First-principles data

GaP (F-43m) with B on 3.12% of the Ga sites (7.7×10²⁰ cm⁻³), periodic array of neutral dopants, at the undoped r2SCAN lattice, no spin-orbit coupling | TASK on r2SCAN geometries (remark: not checked against measurements) | conduction-band velocity normalised to the undoped value, after correction for supercell folding, at the energy to which one electron per dopant would fill the band: 0.93 | Bloch character of the unfolded conduction band at the filling level for one electron per dopant atom: 83 % | boron admixture in the conduction band at the level reached if each dopant gave one electron: 2.7 % | projected weight of the undoped conduction band on the atom to be replaced, at the level one electron per dopant would reach: 1.9 %
Zn$_2$SnO$_4$ (P$_{4122}$) with 25% Hf substitution for Sn (3.1×10²¹ cm⁻³), periodic array of neutral dopants, at the undoped r2SCAN lattice, no spin-orbit coupling | DFT-r2SCAN (remark: not checked against measurements) | conduction-band velocity normalised to the undoped value, after correction for supercell folding, at the energy to which one electron per dopant would fill the band: 1.02 | Bloch character of the unfolded conduction band at the filling level for one electron per dopant atom: 90 % | hafnium admixture in the conduction band at the level reached if each dopant gave one electron: 1.7 % | projected weight of the undoped conduction band on the atom to be replaced, at the level one electron per dopant would reach: 5.5 %
P-site-doped GaP (F-43m) with 3.9×10²⁰ Si atoms per cm³ (1.56% of that sublattice), periodic array of neutral dopants, at the undoped r2SCAN lattice, no spin-orbit coupling | DFT-r2SCAN (remark: not checked against measurements) | doped-to-undoped band velocity ratio at the Fermi surface, corrected for supercell band folding: 0.92 | spectral weight of the unfolded band at the Fermi surface: 78 % | site-projected band weight on Si (Fermi surface): 5.6 % | pre-doping band weight on the replaced atom at E$_F$: 1.1 %
Cl-doped cubic SrTiO$_3$ (Pm-3m) with 2.08% of the O sites substituted (1.0×10²¹ cm⁻³), periodic array of neutral dopants, at the undoped r2SCAN lattice, no spin-orbit coupling | LAK on r2SCAN geometries (remark: not checked against measurements; forms that distort the whole host were lower) | doped-to-undoped band velocity ratio at the Fermi surface, corrected for supercell band folding: 0.99 | spectral weight of the unfolded band at the Fermi surface: 95 % | site-projected band weight on Cl (Fermi surface): 0.1 % | pre-doping band weight on the replaced atom at E$_F$: 0.0 %
InGaZnO$_4$:Te (R3m, 11.1% substitution on the In site, [Te] = 1.4×10²¹ cm⁻³), crystal with Ga and Zn in separate layers, periodic array of neutral dopants, at the undoped r2SCAN lattice, site symmetry m, no spin-orbit coupling | HSE06 on r2SCAN geometries (remark: not checked against measurements; another form is close in energy, and other methods may prefer it) | doped-to-undoped band velocity ratio at the Fermi surface, corrected for supercell band folding: 0.93 | spectral weight of the unfolded band at the Fermi surface: 86 % | site-projected band weight on Te (Fermi surface): 4.7 % | pre-doping band weight on the replaced atom at E$_F$: 2.9 %
F-43m AlSb with [Te_Sb] = 1.1×10²¹ cm⁻³ (6.25% of Sb sites), periodic array of neutral dopants, at the undoped r2SCAN+rVV10 lattice, no spin-orbit coupling | LAK on r2SCAN geometries (remark: not checked against measurements) | doped-to-undoped band velocity ratio at the Fermi surface, corrected for supercell band folding: 0.98 | spectral weight of the unfolded band at the Fermi surface: 93 % | site-projected band weight on Te (Fermi surface): 6.2 % | pre-doping band weight on the replaced atom at E$_F$: 3.5 %
In-site-doped InSb (F-43m) with 4.5×10²⁰ Hg atoms per cm³ (3.12% of that sublattice), periodic array of neutral dopants, at the undoped r2SCAN+rVV10 lattice, no spin-orbit coupling | HSE06 on r2SCAN geometries (remark: not checked against measurements) | doped-to-undoped band velocity ratio at the Fermi surface, corrected for supercell band folding: 1.01 | spectral weight of the unfolded band at the Fermi surface: 93 % | site-projected band weight on Hg (Fermi surface): 2.1 % | pre-doping band weight on the replaced atom at E$_F$: 0.6 %
H-doped anatase TiO$_2$ (I41/amd) with 0.781% of the O sites substituted (4.6×10²⁰ cm⁻³), periodic array of neutral dopants, at the undoped r2SCAN lattice, no spin-orbit coupling | DFT-r2SCAN (remark: not checked against measurements) | doped-to-undoped band velocity ratio at the Fermi surface, corrected for supercell band folding: 0.95 | spectral weight of the unfolded band at the Fermi surface: 97 % | site-projected band weight on H (Fermi surface): 0.0 % | pre-doping band weight on the replaced atom at E$_F$: 0.0 %
S-doped 3C-SiC (F-43m) with 3.12% of the Si sites substituted (1.5×10²¹ cm⁻³), periodic array of neutral dopants, at the undoped r2SCAN lattice, site symmetry 3m, no spin-orbit coupling | TASK on r2SCAN geometries (remark: not checked against measurements) | conduction-band velocity normalised to the undoped value, after correction for supercell folding, at the energy to which one electron per dopant would fill the band: 0.81 | Bloch character of the unfolded conduction band at the filling level for one electron per dopant atom: 61 % | sulfur admixture in the conduction band at the level reached if each dopant gave one electron: 13 % | projected weight of the undoped conduction band on the atom to be replaced, at the level one electron per dopant would reach: 2.3 %